Computed values

Compound; Space group; System; Theory; Remark; Result
CuAl3; P-3m1; (10-10) slab, 7.2 Å slab; PBE+D3(BJ); -; work function Φ 4.1 eV
ThCl4; I41/amd; (110) surface, 9.0 Å film; r²SCAN+rVV10; -; ionisation energy 8.5 eV
ordered Sn0.4Ge0.6S0.4Te0.6; Cm; -; GLLB-SC; -; calculated direct gap E_g,dir 0.469 eV
InScZnO4; R3m; (11-20) surface, 8.5 Å film; SevenNet-0 (machine-learned potential); -; surface energy 1.0 J/m2
ordered MoSSe0.5Te0.5; Cm; 2D sheet, 1-layer; LDA; -; harmonic mean of the directional hole effective masses 1.155 m_e
ordered Mg0.2Zn0.8Te; R3m; (11-20) slab, 4.4 Å slab; PBE; -; surface energy 0.2 J/m2
ordered Mg0.75Zn0.25SiN2; P1; -; PET-MAD-S 1.6 (machine-learned potential); -; average volume per atom 11 Å³ per atom
chalcopyrite AgAlS2; -; (110) slab, 8.0 Å slab; PW91; doubtful: it includes the strain energy of another functional's geometry; surface energy 0.5 J/m2